When a (100)-oriented surface of La2Ag2O5 in C2/m (6.1-Å-thick slab) is calculated with r²SCAN+D3(BJ), the surface formation energy is 0.87 J/m^2. We ran r2SCAN meta-GGA on a (001)-oriented surface of IrIn2O6 in Pnnm (13.1-Å-thick slab) and found that its surface formation energy is 1.52 J/m^2. We ran r2SCAN meta-GGA on a (0001)-oriented surface of RhPd in P-3m1 (8.9-Å-thick slab) and found that its surface formation energy is 1.34 J/m^2. When a (11-20)-oriented surface of Ag4Al3 in R-3m (4.3-Å-thick slab) is calculated with r2SCAN meta-GGA, the surface formation energy is 1.07 J/m^2. When the (11-20) surface of BaIrSbO6 in P312 (5.3 Å film) is calculated with HSE06 hybrid DFT (remark: doubtful: it includes the strain energy of another functional's geometry), the surface formation energy is 0.89 J/m^2. We ran DFT (PBEsol) on the (010) surface of Hf2NiGeSi in C2/m (3.9 Å film) and found that its surface formation energy is 2.32 J/m^2. We ran HSE06 hybrid DFT on a (100)-oriented surface of TiIrAl2 in I-4m2 (11.7-Å-thick slab) (remark: doubtful: it includes the strain energy of another functional's geometry) and found that its surface formation energy is 1.95 J/m^2. When a (11-20)-oriented surface of GaBAs2 in P3m1 (3.7-Å-thick slab) is calculated with DFT (PBEsol), the surface formation energy is 0.45 J/m^2. We ran r²SCAN+SOC on a (010)-oriented surface of La6SbTe3S2 in C2/m (13.0-Å-thick slab) (remark: doubtful: it includes the strain energy of another functional's geometry) and found that its surface formation energy is 0.88 J/m^2. When a (110)-oriented surface of TiTaMoIr in F-43m (6.6-Å-thick slab) is calculated with HSE06 hybrid DFT (remark: doubtful: it includes the strain energy of another functional's geometry), the surface formation energy is 3.15 J/m^2. We ran DFT (PBEsol) on the (100) surface of Nb2S in C2/m (20.4 Å film) and found that its surface formation energy is 1.18 J/m^2. When a (100)-oriented surface of GaAl4As2Sb3 in I-4m2 (6.3-Å-thick slab) is calculated with HSE06 hybrid DFT, the surface formation energy is 0.69 J/m^2. When a (110)-oriented surface of NbWMo in C2/m (7.8-Å-thick slab) is calculated with PET-MAD-S 1.6 (machine-learned potential), the surface formation energy is 3.24 J/m^2. We ran DFT-LDA on a (001)-oriented surface of MnP-type RhGe (12.9-Å-thick slab) (remark: doubtful: it includes the strain energy of another functional's geometry) and found that its surface formation energy is 1.85 J/m^2. When the (100) surface of TiAl2 in Pmmn (7.7 Å film) is calculated with r²SCAN+rVV10 (remark: doubtful: it includes the strain energy of another functional's geometry), the surface formation energy is 1.70 J/m^2. When a (10-11)-oriented surface of AlB2-type YB2 (15.9-Å-thick slab) is calculated with DFT-LDA (remark: doubtful: it includes the strain energy of another functional's geometry), the surface formation energy is 2.07 J/m^2. We ran optB88-vdW on a (110)-oriented surface of Ti3Fe2Ga in P4/mmm (6.2-Å-thick slab) (remark: doubtful: it includes the strain energy of another functional's geometry) and found that its surface formation energy is 2.20 J/m^2. When a (010)-oriented surface of Ca2HfPbO6 in P21/c (8.7-Å-thick slab) is calculated with HSE06 hybrid DFT, the surface formation energy is 1.21 J/m^2. When the (0001) surface of EuCd2Sb2 in P-3m1 (14.9 Å film) is calculated with MS-B86bl (remark: doubtful: it includes the strain energy of another functional's geometry), the surface formation energy is 0.33 J/m^2. When the (001) surface of Ti3Ta2C4 in C2/m (19.6 Å film) is calculated with vdW-DF-C09 (remark: doubtful: it includes the strain energy of another functional's geometry), the surface formation energy is 3.15 J/m^2. When a (110)-oriented surface of Zr4NiZn3 in P4/mmm (4.6-Å-thick slab) is calculated with r2SCAN meta-GGA, the surface formation energy is 1.72 J/m^2. We ran r²SCAN+D3(BJ)-ATM on a (010)-oriented surface of Cd2ZnTe3 in Cc (6.7-Å-thick slab) (remark: doubtful: it includes the strain energy of another functional's geometry) and found that its surface formation energy is 0.39 J/m^2. When a (010)-oriented surface of WMo in Cmme (8.9-Å-thick slab) is calculated with optB88-vdW (remark: doubtful: it includes the strain energy of another functional's geometry), the surface formation energy is 3.24 J/m^2. When a (100)-oriented surface of Co2AgCu in I4/mmm (7.1-Å-thick slab) is calculated with HSE06 hybrid DFT (remark: doubtful: it includes the strain energy of another functional's geometry), the surface formation energy is 1.18 J/m^2. When a (010)-oriented surface of Sr2Ir2CuSi3 in Amm2 (6.3-Å-thick slab) is calculated with HSE06 hybrid DFT (remark: doubtful: it includes the strain energy of another functional's geometry), the surface formation energy is 1.36 J/m^2. We ran HSE06 hybrid DFT on the (0001) surface of Ca4Pt2Pd in R-3m (7.9 Å film) (remark: doubtful: it includes the strain energy of another functional's geometry) and found that its surface formation energy is 0.53 J/m^2. When a (100)-oriented surface of Nb5Bi in Cmmm (6.9-Å-thick slab) is calculated with r2SCAN meta-GGA, the surface formation energy is 1.86 J/m^2. We ran DFT (PBEsol) on a (001)-oriented surface of barite (BaSO4) (3.6-Å-thick slab) and found that its surface formation energy is 0.37 J/m^2. When a (100)-oriented surface of Nb2Pd in Fmmm (3.6-Å-thick slab) is calculated with MACE-MPA-0 (machine-learned potential), the surface formation energy is 2.13 J/m^2. We ran DFT (PBEsol) on a (100)-oriented surface of Cu3In in I4/mmm (3.8-Å-thick slab) and found that its surface formation energy is 1.28 J/m^2. We ran r²SCAN+SOC on a (010)-oriented surface of Hf2NbWC4 in C2/m (6.3-Å-thick slab) (remark: doubtful: it includes the strain energy of another functional's geometry) and found that its surface formation energy is 3.25 J/m^2. When a (11-20)-oriented surface of BaSr2Ca4 in P3m1 (10.0-Å-thick slab) is calculated with PET-MAD-S 1.6 (machine-learned potential), the surface formation energy is 0.46 J/m^2.